First-principles data

r2SCAN+rVV10 gives C$_2$H$_2$ on clean Mo(110) (molecular adsorption, coverage 0.89 nm⁻²) a deformation energy of the surface of 0.11 eV, a deformation energy of the adsorbate of 3.61 eV, an interaction energy of the deformed adsorbate and surface of -8.19 eV, a nonlocal dispersion term of the adsorption energy of -0.27 eV, a zero-point energy change on adsorption of 0.06 eV and a highest harmonic wavenumber of the adsorbate of 3023 cm-1.
r2SCAN+rVV10 predicts that iPrOH adsorbed on α-cristobalite SiO2(101) with 2.4 OSiMe3 and 2.4 OH per nm² (molecular adsorption, coverage 0.61 nm⁻²) (remark: one of several forms of this termination) has a deformation energy of the surface of 0.16 eV, a deformation energy of the adsorbate of 0.01 eV, an interaction energy of the deformed adsorbate and surface of -1.00 eV and a nonlocal dispersion term of the adsorption energy of -0.36 eV.
r2SCAN+rVV10 predicts that SiMe3(OMe) adsorbed on hydroxylated monoclinic HfO2(-111), with 2.3 terminal OH and 2.3 bridging OH per nm² (molecular adsorption, coverage 0.76 nm⁻²) (remark: at best metastable, as a reacted form is lower in r2SCAN+rVV10) has a deformation energy of the surface of 0.23 eV, a deformation energy of the adsorbate of 0.27 eV, an interaction energy of the deformed adsorbate and surface of -1.87 eV and a nonlocal dispersion term of the adsorption energy of -0.53 eV.
r2SCAN+rVV10 predicts that a freestanding MoS$_2$ monolayer with adsorbed SO$_2$ (molecular adsorption, coverage 0.72 nm⁻²) has a deformation energy of the surface of 0.00 eV, a deformation energy of the adsorbate of 0.00 eV, an interaction energy of the deformed adsorbate and surface of -0.24 eV, a nonlocal dispersion term of the adsorption energy of -0.16 eV, a zero-point energy change on adsorption of 0.02 eV and a highest harmonic wavenumber of the adsorbate of 1352 cm-1.
r2SCAN+rVV10 predicts that B$_2$H$_6$ adsorbed on freestanding graphene (molecular adsorption, coverage 0.77 nm⁻²) has a deformation energy of the surface of 0.00 eV, a deformation energy of the adsorbate of 0.00 eV, an interaction energy of the deformed adsorbate and surface of -0.24 eV and a nonlocal dispersion term of the adsorption energy of -0.15 eV.
r2SCAN+rVV10 predicts that NMe3 adsorbed on Ir(111), with a quarter layer of O in fcc hollows (2×2) (molecular adsorption, coverage 0.98 nm⁻²) has a deformation energy of the surface of 0.26 eV, a deformation energy of the adsorbate of 0.12 eV, an interaction energy of the deformed adsorbate and surface of -2.04 eV and a nonlocal dispersion term of the adsorption energy of -0.56 eV.
r2SCAN+rVV10 gives SiF$_4$ adsorbed on 4H-SiC(0001) with monolayer H termination of the top Si atoms (molecular adsorption, coverage 1.02 nm⁻²) a deformation energy of the surface of 0.00 eV, a deformation energy of the adsorbate of 0.00 eV, an interaction energy of the deformed adsorbate and surface of -0.18 eV, a nonlocal dispersion term of the adsorption energy of -0.14 eV, a zero-point energy change on adsorption of 0.01 eV and a highest harmonic wavenumber of the adsorbate of 1023 cm-1.
r2SCAN+rVV10 predicts that WCl$_5$ on clean W(110) (molecular adsorption, coverage 0.88 nm⁻²) (remark: at best metastable, as a reacted form is lower in r2SCAN+rVV10) has a deformation energy of the surface of 0.38 eV, a deformation energy of the adsorbate of 2.95 eV, an interaction energy of the deformed adsorbate and surface of -9.17 eV, a nonlocal dispersion term of the adsorption energy of -0.94 eV, a zero-point energy change on adsorption of 0.01 eV and a highest harmonic wavenumber of the adsorbate of 319 cm-1.
r2SCAN+rVV10 predicts that clean p(2×2) Ge(100) with tilted (buckled) surface dimers and adsorbed CF$_2$ (molecular adsorption, coverage 0.78 nm⁻²) has a deformation energy of the surface of 0.57 eV, a deformation energy of the adsorbate of 0.13 eV, an interaction energy of the deformed adsorbate and surface of -2.58 eV, a nonlocal dispersion term of the adsorption energy of -0.16 eV, a zero-point energy change on adsorption of 0.07 eV and a highest harmonic wavenumber of the adsorbate of 1084 cm-1.
r2SCAN+rVV10 gives Hf(OMe)4 adsorbed on bare Co(0001) (molecular adsorption, coverage 0.68 nm⁻²) a deformation energy of the surface of 0.55 eV, a deformation energy of the adsorbate of 1.85 eV, an interaction energy of the deformed adsorbate and surface of -4.53 eV and a nonlocal dispersion term of the adsorption energy of -0.90 eV.
r2SCAN+rVV10 predicts that pyridine adsorbed on bare InP(110) (molecular adsorption, coverage 0.68 nm⁻²) has a deformation energy of the surface of 0.10 eV, a deformation energy of the adsorbate of 0.02 eV, an interaction energy of the deformed adsorbate and surface of -1.42 eV and a nonlocal dispersion term of the adsorption energy of -0.29 eV.
r2SCAN+rVV10 gives H2O adsorbed on AlN(0001), with three F for every four top Al atoms (coverage 1.00 per nm², intact) (remark: the slab has an unscreened polarization field; a bond of the surface opens) a deformation energy of the surface of 0.57 eV, a deformation energy of the adsorbate of 0.07 eV, an interaction energy of the deformed adsorbate and surface of -2.99 eV, a nonlocal dispersion term of the adsorption energy of -0.11 eV, a zero-point energy change on adsorption of 0.13 eV and a highest harmonic wavenumber of the adsorbate of 3489 cm-1.